Within HISS, the nitrogen-on-oxygen substitutional defect in InGaZnO4 (amorphous, low density, 4.75 g/cm³) (avg. over sites) (remark: a learned potential made the glass; not checked against measurements, and a related check on crystals missed; the sites that gave a value needn't be typical) is found to have a ΔE_rxn of O vacancy filling (½N2 reference, charge +2 → -1, E_F = E_C, negative when favored) of -1.46 eV.